Computed values

- GeSi$_3$ (R3m, no. 160): GFN1-xTB (tight binding) volume 23 Å³ per atom
- VRuP (F-43m): TASK calculated band gap 0.4 eV
- SnC$_2$N$_2$S$_2$ (P$\bar{1}$, no. 2): HSE06+BSE binding energy of the lowest direct exciton 0.549 eV, energy of the lowest bright exciton 2.710 eV, refractive index at 589 nm with excitons 2.683
- PdMgSrSi$_2$ (I$\bar{4}$m2, no. 119): DFT (PBEsol) resistivity times mean free path, ρλ (in the basal plane) 18.27 10⁻¹⁶ Ω m², resistivity times mean free path, ρλ (along c) 16.89 10⁻¹⁶ Ω m², Poisson's ratio (Hill average) 0.246, longitudinal speed of sound in a polycrystal 5.606 km/s, transverse speed of sound in a polycrystal 3.254 km/s, elastic Debye temperature 401.0 K
- PtCoY$_2$B (P4/mmm, no. 123): MACE-MPA-0 (machine-learned potential) shear modulus (Hill average) 36.07 GPa, Young's modulus (Hill average) 96.82 GPa, elastic constant C11 189.6 GPa, elastic constant C12 52.67 GPa, elastic constant C13 46.92 GPa, elastic constant C33 254.7 GPa
- KPN2 (Fd-3m), on the lattice of RbPN2: r2SCAN meta-GGA (remark: without LO-TO splitting) highest zone-center phonon 1289 cm⁻¹
- PdAl2 (Fm-3m): HSE12 calculated band gap 0.0 eV
- GaSF (P3m1, no. 156): rVV10 volume 20 Å³ per atom